DFT results

Compound; Symmetry; System; Theory; ωE (stiffest axis, all other atoms clamped) [cm^-1]
monoclinic hafnia; P21/c; S_O-Sr_Hf pair, charge +2, at a 3-fold site of O, C1 symmetry, atom: the defect's S, with 2 O, 4 Hf and 1 Sr as neighbours; RPBE at r2SCAN's lattice; 533